{"formula": "Si0.5Ge0.5(100) with Si–Ge dimers carrying OH on the Si and H on the Ge, the Si end alternating from side to side along the row", "case": "recoil ejection of H from the surface, kick along the outward normal to the H atom, which has 1 H-Ge bond to the surface and lies 0.64 Å below the highest atom, 1.22 nm² cell at 0 K", "xc": "DFT-r2SCAN", "remark": "not checked against measurements", "vertical dissociation energy for removing a neutral hydrogen atom at fixed geometry [eV]": 3.15}